First-principles data

Crystal	Space group	System	Theory	Remark	Result
rutile-type cobalt(II) fluoride	-	biaxially strained by -1.6% in the (001) plane	SevenNet-l3i5 (machine-learned potential)	-	strain energy per atom 2.486 meV per atom; average in-plane stress (tensile positive) -2.094 GPa
Ti3TaSi8	Cm	+3.6% uniaxial strain along [010], other dimensions held	SevenNet-l3i5 (machine-learned potential)	-	strain energy per atom 14.87 meV per atom; uniaxial stress (tension positive) 8.816 GPa
SbSI	Pnma	+2.25% uniaxial strain along [001], other dimensions held	PET-OMAD-S+D3(BJ) (machine-learned potential)	-	strain energy per atom 1.548 meV per atom; uniaxial stress (tension positive) 0.812 GPa
sodium manganese dioxide	P-1, #2	biaxially strained by -3% in the (001) plane	MACE-MPA-0+D3(BJ) (machine-learned potential)	-	strain energy per atom 21.14 meV per atom; average in-plane stress (tensile positive) -10.80 GPa
BiSbTe3	-	sheet, +3% biaxial strain in its plane	PET-OMAD-S+D3(BJ) (machine-learned potential)	-	strain energy per atom 9.677 meV per atom; mean normal membrane stress (tension positive) 1.590 N/m
MoNb2O6	P42/mnm, #136	uniaxial [001] strain of -2.25%, laterally clamped	PET-OMat-S (machine-learned potential)	doubtful: it relaxed to a cell whose proportions differ from the given one's by over 8%	strain energy per atom 4.926 meV per atom; uniaxial stress (tension positive) -5.677 GPa
Mg3CdO4	Pm-3m	+2% biaxial strain in the (001) plane	DFT-r2SCAN	-	strain energy per atom 6.730 meV per atom; average in-plane stress (tensile positive) 5.189 GPa
Sn3ZrS8	R-3m, #166	+1.6% uniaxial strain parallel to [0001]	DFT-PBE	-	strain energy per atom 1.333 meV per atom; uniaxial stress (tension positive) 1.092 GPa; direction-averaged hole mass m_h (harmonic mean) 0.995 m_0
SnSi4C5	P3m1	-2.4% biaxial strain in the (0001) plane	DFT-PBEsol	-	strain energy per atom 21.77 meV per atom; average in-plane stress (tensile positive) -13.15 GPa
Sn3GeSi2N8	Pm, #6	uniaxial [001] strain of +2%, laterally clamped	SevenNet-0 (machine-learned potential)	-	strain energy per atom 3.203 meV per atom; uniaxial stress (tension positive) 3.644 GPa
Sb4Se3Te3	Pmn21, #31	(010) plane strained biaxially by +1%, remaining dimensions unchanged	PET-MAD-S 1.6+D3(BJ) (machine-learned potential)	-	strain energy per atom 1.222 meV per atom; average in-plane stress (tensile positive) 0.637 GPa
cobalt monoboride	Pnma, #62	+1.2% uniaxial strain parallel to [010]	PET-OMat-S (machine-learned potential)	-	strain energy per atom 1.291 meV per atom; uniaxial stress (tension positive) 4.460 GPa
Na2SnWO6	R-3	+0.75% biaxial strain in the (0001) plane	PET-OMAD-S (machine-learned potential)	-	strain energy per atom 1.126 meV per atom; average in-plane stress (tensile positive) 2.005 GPa
ZrHf3C4	R-3m, #166	-0.75% uniaxial strain parallel to [0001]	PET-OMat-S (machine-learned potential)	-	strain energy per atom 0.799 meV per atom; uniaxial stress (tension positive) -2.730 GPa
Cu2TlSe2O10	C2/m	+1.5% biaxial strain in the (001) plane	DFT-PBEsol	doubtful	strain energy per atom 0.119 meV per atom; average in-plane stress (tensile positive) 0.585 GPa
hafnium silicate	F-43m, #216	biaxially strained by -1.5% in the (001) plane	PET-MAD-S 1.6 (machine-learned potential)	-	strain energy per atom 2.178 meV per atom; average in-plane stress (tensile positive) -1.023 GPa